DFT results

We ran PBEsol on ZrGeO4 [Cmmm] (-2.25% uniaxial strain along [100], other dimensions held) and found that its calculated minimum direct band gap is 1.517 eV.
When Sr₃BN₃ [P4/mmm] is calculated with r²SCAN0, the calculated minimum direct band gap is 2.267 eV.